DFT results

Compound & Symmetry & measured & Theory & Remark & E$_f$ [eV per atom] \\
\hline
SrCuSi3 & I4mm & - & DFT-PBEsol & - & -0.35 \\
Cd$_4$SeS$_2$Te & Cm & - & SOGGA & doubtful: it includes the strain energy of another functional's geometry & -0.47 \\
In$_3$AlP$_2$As$_2$ & R3m & - & DFT (LDA) & doubtful: it includes the strain energy of another functional's geometry & -0.27 \\
HfSn$_2$S$_4$Se$_2$ & P$\bar{3}$m1 & - & rVV10 & - & -0.81 \\
ScCu$_2$In$_3$ & P6/mmm & - & DFT (LDA) & doubtful: it includes the strain energy of another functional's geometry & -0.01 \\
CsLiSe & P$\bar{6}$m2 & - & RPA@r2SCAN & - & -1.36 \\
KNaAu$_2$Te$_2$ & Amm2 & - & DFT-r2SCAN & - & -0.66 \\
Ba$_2$LaTaO$_6$ & R$\bar{3}$ & - & DFT-HSE06 & - & -3.19 \\
YScCSe & P6$_3$mc & - & DFT (LDA) & - & -1.24 \\
CaNi4AsP2 & P4/mmm & - & AM05 & - & -0.68 \\
Co$_4$Ni$_2$AlIn$_5$ & I4/mmm & - & DFT (LDA) & - & -0.11 \\
Cl$_3$F & Cmc2$_1$ & - & r2SCAN+D3(BJ) & - & -0.32 \\
RbPbIrH$_6$ & F$\bar{4}$3m & - & DFT-r2SCAN & - & -0.17 \\
HfNi$_4$Au & F$\bar{4}$3m & - & DFT-HSE06 & - & -0.35 \\
Ti$_4$RuCu & P4/mmm & - & optPBE-vdW & - & -0.31 \\
Lu$_3$BiO$_3$ & C2/m & - & DFT-PBEsol & - & -2.77 \\
Sr$_3$NiO$_4$ & R$\bar{3}$c & - & DFT-HSE06 & - & -2.36 \\
PtPd2Al & I4/mcm & - & BEEF-vdW & - & -0.64 \\
Cd5HgSe4Te2 & P3m1 & - & DFT-HSE06 & - & -0.62 \\
TaCo$_2$Al & P4/mmm & - & MS2 & doubtful: it includes the strain energy of another functional's geometry & -0.41 \\
Ge$_3$S$_2$Se & Cmcm & - & DFT (LDA) & doubtful: it includes the strain energy of another functional's geometry & -0.27 \\
InZn2 & R-3m & - & OFR2 & - & 0.16 \\
Ti$_2$Nb$_2$N$_3$ & I4/mmm & - & DFT-HSE06 & - & -1.44 \\
PtInSi & F$\bar{4}$3m & - & vdW-DF-cx & - & -0.26 \\
TiRu$_3$ & P6$_3$/mmc & - & DFT-HSE06 & - & -0.24 \\
Zr3Ir2In3 & P-62m & - & mBEEF & doubtful: it includes the strain energy of another functional's geometry & -0.73 \\
Ag2HgSnSeS3 & Cm & - & DFT-HSE06 & - & -0.33 \\
ZrVS$_3$Te & P3m1 & - & DFT (LDA) & - & -1.03 \\
CsKScBiS$_4$ & P2/m & - & DFT-r2SCAN & - & -1.47 \\
nickel carbide (Ni$_3$C) & R$\bar{3}$c & Ni3C (hexagonal, R-3c): formation enthalpy 36 kJ/mol (298 K) & SevenNet-l3i5 (machine-learned potential) & - & 0.00 \\
CaRh$_3$Sn$_2$ & P6mm & - & DFT-HSE06 & - & -0.75 \\
ordered ScAl$_{0.5}$In$_{0.5}$ & Fm$\bar{3}$m & - & PET-OMat-S (machine-learned potential) & - & -0.41 \\